transition-state theory on r2SCAN+rVV10 run on a-SiO2 (4.1 OH/nm²), bis(2,4-dimethylpentadienyl)ruthenium adsorbed, 1.45 nm² of surface per supercell (remark: not checked against measurements; one patch of a glass that a learned potential made; the slab has a lower form) finished: Arrhenius activation energy of molecular desorption at 250 °C = 1.15 eV, log10 A (s⁻¹), molecular desorption, 250 °C = 18.0, lg(k_des/s⁻¹), molecular desorption, T = 150 °C = 4.3, lg(k_des/s⁻¹), molecular desorption, T = 250 °C = 6.9, lg(k_des/s⁻¹), molecular desorption, T = 350 °C = 8.7, lg(k_des/s⁻¹), molecular desorption, T = 450 °C = 9.9
transition-state theory on rev-vdW-DF2//r2SCAN+rVV10 run on a-Si3N4 with 4.3 NH2/nm² and 4.3 NH/nm², bis(ethylcyclopentadienyl)ruthenium adsorbed on a full inhibitor layer of benzoic acid (bound by PhCOOH + NH2* → C7H5O2* + NH3; 4.3 per nm²), less one molecule per cell,, 1.16 nm² of surface per supercell (remark: not checked against measurements; one patch of a glass that a learned potential made; the slab has a lower form; with estimated vibrations) finished: Arrhenius activation energy of molecular desorption at 250 °C = 0.60 eV, lg(k_des/s⁻¹), molecular desorption, T = 150 °C = 11.1, lg(k_des/s⁻¹), molecular desorption, T = 250 °C = 12.5